Crystal; Case; Method; Remark; Transition-state energy (relative to the separated reactants) [eV]; Activation barrier (from the adsorbed state) [eV]; Shift of the transition-state energy by the inhibitor (inhibited less uninhibited surface, each at its best site) [eV]
non-crystalline HfO2 with 6.7 surface OH groups per square nanometer; "reaction O-H* + Hf(NMe2)4 → O-Hf(NMe2)3* + HNMe2 (Hf(NMe2)4 = tetrakis(dimethylamido)hafnium) at a full inhibitor layer of dichlorodimethylsilane (bound by SiMe2Cl2 + H* → SiC2H6Cl* + HCl; 3.3 per nm²), less one molecule per cell,, 1.19 nm² cell"; r2SCAN+rVV10; "not checked against measurements; one patch of a glass that a learned potential made; the top may be a constrained point on the way into the layer"; -0.38; 0.37; 1.67